Calculated properties

Sb4S2TeSeCl4 (Cm) / r2SCAN+D3(BJ) (remark: doubtful) / hole mass (harmonic mean over directions) 1.657 m_e
CO2 (Pa-3) / HSEsol (remark: doubtful) / hole mass (harmonic mean over directions) 5.106 m_e
SnLiNO (Pmmn) / DFT (LDA) (remark: doubtful) / hole mass (harmonic mean over directions) 0.808 m_e
Mg3As2 (C2/m) / DFT-r2SCAN / hole mass (harmonic mean over directions) 0.402 m_e
As2S3 (P2_1/m), using the Sb2S3 cell parameters / r2SCAN+D4 / hole mass (harmonic mean over directions) 0.381 m_e / median energy of the optical transitions 1.962 eV
Mn2CdGeO6 (R3) / DFT-PBEsol / hole mass (harmonic mean over directions) 1.576 m_e / largest spin moment on one atom 4.213 μB
C2I4O2Pt2 (C2/c), +0.8% biaxial strain in the (010) plane / r2SCAN+D3(BJ) (remark: doubtful) / hole mass (harmonic mean over directions) 1.889 m_e
Ag3AsSe3 (R3c) / DFT-r2SCAN / hole mass (harmonic mean over directions) 0.467 m_e
NbScO4 (Cmmm), uniaxial [100] strain of +1.6% / DFT (LDA) / hole mass (harmonic mean over directions) 2.175 m_e / energy relative to the unstrained cell 4.040 meV/atom / uniaxial stress, positive in tension 6.970 GPa
Ga2LiPSe2 (I-4m2) / DFT-r2SCAN / hole mass (harmonic mean over directions) 0.455 m_e / median energy of the optical transitions 5.478 eV
Cs3Cl2Br (P-3m1) / PBEsol+D3 (remark: doubtful) / hole mass (harmonic mean over directions) 2.822 m_e
Pb3BeS4 (I-42m) / DFT (LDA) (remark: doubtful: the gap is so narrow that the bands may be inverted) / hole mass (harmonic mean over directions) 0.479 m_e
C3IN (P2_1/m), using the C3BrN cell parameters / rev-vdW-DF2 (remark: doubtful) / hole mass (harmonic mean over directions) 1.446 m_e
Pb2TiCaO6 (F-43m) / DFT-HSE06 (remark: doubtful) / hole mass (harmonic mean over directions) 1.312 m_e
Ge2N2O (Imm2), (100)-plane biaxial strain: +1% / DFT-PBEsol / hole mass (harmonic mean over directions) 1.333 m_e / energy relative to the unstrained cell 1.233 meV/atom / mean in-plane stress, positive in tension 1.732 GPa
Mg2Cd5STe6 (Cm) / DFT-PBEsol / hole mass (harmonic mean over directions) 0.233 m_e
LaNaK2F6 (P4/mbm) / DFT-r2SCAN (remark: doubtful) / hole mass (harmonic mean over directions) 4.007 m_e
Zn3MgS3Te (P3m1), shear strain of +2.25% between the [0001] and [1-100] directions / DFT-r2SCAN / hole mass (harmonic mean over directions) 0.331 m_e / energy relative to the unstrained cell 0.662 meV/atom / shear stress 0.464 GPa
F (C2/m) / HSE06+D3(BJ) (remark: doubtful) / hole mass (harmonic mean over directions) 6.064 m_e
Ba5B3O9F (Cm) / DFT-r2SCAN / hole mass (harmonic mean over directions) 3.452 m_e
CBr4 (C2/c), at 8 GPa / rVV10 / hole mass (harmonic mean over directions) 1.970 m_e
Al5Ga3PAs7 (R3m), using the In3Al5PAs7 cell parameters / DFT-r2SCAN / hole mass (harmonic mean over directions) 0.194 m_e
La2AlLuO6 (Pm), +1% uniaxial strain along [001] / DFT-PBEsol (remark: doubtful) / hole mass (harmonic mean over directions) 2.293 m_e
Sr2NaKCl6 (R3), (10-10)-plane biaxial strain: -1.6% / DFT-r2SCAN (remark: doubtful) / hole mass (harmonic mean over directions) 1.627 m_e
Ta2YLaO8 (C2), (001)-plane biaxial strain: +2% / DFT-r2SCAN / hole mass (harmonic mean over directions) 1.841 m_e / energy relative to the unstrained cell 5.697 meV/atom / mean in-plane stress, positive in tension 3.482 GPa
HgLiFrSe2 (I-4m2) / WC / hole mass (harmonic mean over directions) 0.309 m_e
Sr4Sn3O10 (I4/mmm), +0.8% biaxial strain in the (100) plane / DFT-PBEsol / hole mass (harmonic mean over directions) 1.224 m_e / energy relative to the unstrained cell 1.497 meV/atom / mean in-plane stress, positive in tension 2.369 GPa
HfIn2Br5I (I4mm) / DFT (LDA) / hole mass (harmonic mean over directions) 0.812 m_e
AlInSrS4 (P4/nbm) / r2SCAN+D3(BJ)-ATM / hole mass (harmonic mean over directions) 1.067 m_e
C6H4F4Br2N2 (P-1) / r2SCAN+D3(BJ)-ATM (remark: doubtful) / hole mass (harmonic mean over directions) 2.022 m_e
C2H6Hg2O6Se2 (C2/c), at p = 6 GPa / r2SCAN+D3(BJ) / hole mass (harmonic mean over directions) 1.694 m_e
SiC2N4 (Pn-3m), +2% biaxial strain in the (001) plane / WC (remark: doubtful) / hole mass (harmonic mean over directions) 0.850 m_e